Simulation summary

initially clean amorphous HfO<sub>2</sub> in which O is replaced by 2 F, 10.0 per square nanometre, recoil ejection of HfF from the surface, HfF with its bridging ligands kicked collectively along the outward normal, 3 Hf–O + 2 Hf–F + 1 F–Hf bonds to the surface, Hf depth 3.39 Å below the top atom, cell area 1.19 nm², 0 K by r2SCAN molecular dynamics (remark: not checked against measurements; a learned potential made the glass) -> estimated asymptotic outward kinetic energy of HfF<sub>3</sub>O for an initial recoil energy of 20.75 eV 2.56 eV, estimated asymptotic outward kinetic energy of HfF<sub>3</sub>O for an initial recoil energy of 29.2 eV 9.11 eV